AgCuCl$_{2}$ in No. 166 was studied in GGA-PBEsol, where its lowest ω$_{opt}$(Γ) (< 0 if imaginary) equals -42.34 1/cm.